Q: What does PBE0-D3(BJ) give for the gas-phase reaction SiH3N(CH3)2 → HN(CH3)2 + SiH2 (remark: the same calculation in ωB97M-V missed its lab check on main-group barriers; the saddle lies below the separated products)?
A: The activation enthalpy at 298 K (one step) is 260.7 kJ/mol and the activation entropy at 298 K and 1 bar (one step) is 2 J/(mol K).

Q: What does ωB97M-V//ωB97X-D3(BJ) give for the gas-phase dissociative electron attachment e⁻ + Si(NMe2)3(OiPr) → Si(NMe2)3⁻ + OiPr (remark: not checked against measurements)?
A: The thermochemical threshold energy at 0 K is 4.22 eV.

Task: estimate the transition-state theory with Eckart tunneling on ωB97M-V//ωB97X-D3(BJ) result for the protonolysis reaction Zn(CH3)2(g) + CH3OH(g) → Zn(CH3O)(CH3)(g) + CH4(g) (remark: this method missed its lab check on rates).
Answer: log10 of the rate constant in cm³ molecule⁻¹ s⁻¹ (100 °C, high-pressure limit) -22.3, log10 of the rate constant in cm³ molecule⁻¹ s⁻¹ (200 °C, high-pressure limit) -20.4, log10 of the rate constant in cm³ molecule⁻¹ s⁻¹ (300 °C, high-pressure limit) -19.1 and log10 of the rate constant in cm³ molecule⁻¹ s⁻¹ (400 °C, high-pressure limit) -18.2

Task: estimate the r²SCAN-D4/SMD//B3LYP-D4 result for the aqueous cleavage of the Si-O bond of SiF3-OSi(OH)3 (a cluster model of SiO2) by H2SO4 (3 further explicit waters, etchant at 1 mol/L, its parts already together, associative path) (remark: this method missed its lab check).
Answer: Gibbs energy barrier at 25 °C (largest rise from the reactants or any minimum reached first) 57.9 kJ/mol and log10 of the Eyring rate per bond in s⁻¹ (25 °C, 1 mol/L of preassociated etchant) 2.6